r2SCAN gives V2Ru3Pt3 (space group Pmmm) a magnetization M of 0.00 μ_B/atom.
r²SCAN+U predicts that Fr2KCeF6 (space group Fm-3m) has a Vzz(Fr) of 0.00 ×10²¹ V/m², a Vzz(K) of 0.00 ×10²¹ V/m², a Vzz(Ce) of 0.00 ×10²¹ V/m², a Vzz(F) of -0.71 ×10²¹ V/m² and a ηQ(F) of 0.00.
r²SCAN+U shifted to the HSE06 gap predicts that Ba2CrSnO6 (space group I4/mmm) has an α_dir(589 nm) of 0.00 per μm and an ideal solar cell efficiency for a 0.5 μm thick absorber with direct absorption only of 9.7 %.
r2SCAN predicts that Pd3Zn2In2 (space group C2/m) has a ΔEf of -0.47 eV/atom.
r2SCAN predicts that Pd9Ag2Sn (space group P4/mmm) has an Im ε_inter at ħω = 0.5 eV of 174, an Im ε_inter at ħω = 0.75 eV of 63, an Im ε_inter at ħω = 1 eV of 39, an Im ε_inter at ħω = 1.25 eV of 29, an Im ε_inter at ħω = 1.5 eV of 23 and an Im ε_inter at ħω = 2 eV of 16.
r2SCAN gives Ti3Ag (space group Pm-3n) a 3d-projected electron count per Ti site in the occupied bands of 3.0, an occupied Ti 3d band center relative to the Fermi level of -1.09 eV, a 4d-projected electron count per Ag site in the occupied bands of 9.6 and an occupied Ag 4d band center relative to the Fermi level of -5.59 eV.
r2SCAN gives Eu2F5 (space group C2/c) a 5d-projected electron count per Eu site in the occupied bands of 0.8, an occupied Eu 5d band center relative to the Fermi level of -6.15 eV, a 4f-projected electron count per Eu site in the occupied bands of 6.4, an occupied Eu 4f band center relative to the Fermi level of -0.71 eV, a 2p-projected electron count per F site in the occupied bands of 5.5 and an occupied F 2p band center relative to the Fermi level of -5.53 eV.
r2SCAN gives SrAgAl2 (space group Cmcm) an ε1 at 633 nm of 1.4 and an ε″(633 nm) of 14.
r2SCAN predicts that HfRh4Zn3 (space group R-3m) has a ΔEf of -0.69 eV/atom.
r²SCAN+rVV10 predicts that La6OsI10 (space group P-1) has a stiffness coefficient c24 of 1.3 GPa, a stiffness coefficient c25 of -0.3 GPa, a stiffness coefficient c26 of -5.4 GPa, a stiffness coefficient c34 of -6.3 GPa, a stiffness coefficient c35 of -4.3 GPa and a stiffness coefficient c36 of 2.2 GPa.
r²SCAN+rVV10 gives Tl3RuBr6 (space group P2_1/c) a band center ε_4p − E_VBM of occupied Br states of -2.84 eV.
HSE06 predicts that Na2Sc3Cl8 (space group Cm) has a largest magnitude of the magnetisation integrated over one Sc-centred atomic sphere of 0.59 Bohr magnetons.
HSE06 gives KGaZrBr6 (space group P-31c) a calculated energy band gap of 2.91 eV.
r2SCAN predicts that Rh2Pt9Zn (space group P4/mmm) has a Fermi-level DOS including spin-orbit effects of 1.26 per eV per atom and a cohesion energy calculated with SO coupling of 4.99 eV/atom.
r2SCAN gives LiGdSe2 (space group R-3m) an electron eff. mass (ab plane) of 0.55 m_e and an electron effective mass along [001] of 0.59 m_e.
r²SCAN+rVV10 shifted to the HSE06 gap gives K2CuBr3 (space group Pnma) a long-wavelength limit of the optical refractive index n∞ of 1.75, an electronic contribution to the dielectric constant of 3.08, an index of refraction at 589 nm of 1.79, an optical anisotropy Δn in the long-wavelength limit of 0.028, an optical birefringence at 589 nm of 0.038 and an Abbe's number of 30.
r2SCAN gives Ni3Ir2Cu (space group Fddd) a mean Ni Bader volume of 10.1 Å3, a mean Ir Bader volume of 15.9 Å3 and a mean Cu Bader volume of 10.2 Å3.
r2SCAN gives La3IrSn3Ge2 (space group P-62m) an avg. Bader charge (La) of 1.42 e, an avg. Bader charge (Ir) of -1.40 e, an avg. Bader charge (Sn) of -0.16 e and an avg. Bader charge (Ge) of -1.19 e.
r²SCAN+U gives Li2SrNpCl8 (space group P2/m) a distance to the convex hull of 47 meV per atom and a mass density of 3.15 g/cm3.
r2SCAN gives Al2SbTe4 (space group P4/nnc) an electronic band gap at the r2SCAN level without SOC of 1.64 eV.
r²SCAN+U+rVV10 predicts that CrV16O41 (space group Pmm2) has a distance to the convex hull of 62 meV per atom and a mass density of 3.56 g/cm3.
r2SCAN predicts that FeNiRh4Al2 (space group P4/mmm) has a m(Fe) of 3.44 Bohr magnetons, a m(Ni) of 1.06 Bohr magnetons and a m(Rh) of 0.56 Bohr magnetons.
r²SCAN+U gives KPuO4 (space group C2/c) a Vzz(K) of 1.42 ×10²¹ V/m², a ηQ(K) of 0.93, a magnitude of e²qQ/h at the K site of 2.07 MHz and a highest-frequency K NQR line of 1.18 MHz.
r2SCAN predicts that Ba3Sn2Ge4 (space group C2/m) has an avg. Bader charge (Ba) of 1.22 e, an avg. Bader charge (Sn) of -0.44 e and an avg. Bader charge (Ge) of -0.69 e.
r2SCAN gives CaY2 (space group Cmcm) a first-neighbor distance r(Y–Y) of 3.56 Å and a first-neighbor distance r(Ca–Ca) of 3.69 Å.
r2SCAN predicts that YSc2Rh4Zn (space group R-3m) has a Vzz(Y) of 1.35 ×10²¹ V/m², a ηQ(Y) of 0.00, a Vzz(Sc) of 0.87 ×10²¹ V/m², a ηQ(Sc) of 0.00, a magnitude of e²qQ/h at the Sc site of 4.61 MHz and a highest-frequency Sc NQR line of 0.988 MHz.
r²SCAN+rVV10 gives Tl2SnAs2S6 (space group P-3) a mean Tl Bader volume of 29.2 Å3, a mean Sn Bader volume of 15.0 Å3, a mean As Bader volume of 19.3 Å3 and a mean S Bader volume of 27.4 Å3.
r2SCAN predicts that Ca5Pt2Sn (space group I4/mcm) (remark: metallic, and in good metals electrons carry most of the heat) has a bulk/shear modulus ratio of 2.09, a longitudinal sound velocity vL of 3.64 km/s, a transverse wave speed cT of 1.97 km/s, an average sound speed v_avg of 2.20 km/s, a θD of 216 K and a minimum phonon thermal conductivity of 0.46 W/(m K).
HSE06 gives C4H3BrN2 (space group P21/c) a calculated energy band gap of 4.50 eV.
r²SCAN+rVV10 predicts that Na2TlPuBr6 (space group R3) has a calculated energy band gap of 1.10 eV.
r²SCAN+rVV10 gives AlSn4S6 (space group Cc) a mean Al Bader volume of 5.1 Å3, a mean Sn Bader volume of 25.1 Å3 and a mean S Bader volume of 30.5 Å3.
r2SCAN gives W8Ru (space group I4/mmm) a ΔEf of 0.09 eV/atom.